Calculated properties

1. Au in Fm-3m, W on Au's site at the 1/2⟨110⟩ 60° dislocation, Burgers vector b = 1/2⟨110⟩, ξ = ⟨110⟩, glide on (111), linear defect density of 1 per 8.7 Å: PBEsol d<sub>NN</sub>(W) at the dislocation core 2.73 Å, Löwdin charge on W at the dislocation core -0.20 e, distance of the lowest-energy site from the dislocation core centre 7.6 Å, percentage excess in Voronoi volume at its preferred site in the pristine core -1.2 %